First-principles data

crystal; functional; shortest interfacial C–Ir bond, adsorbate C to surface Ir [Å]; longest C-C bond length in the adsorbate [Å]
Cp adsorbed on Ir(100); rev-vdW-DF2; 2.15; 1.50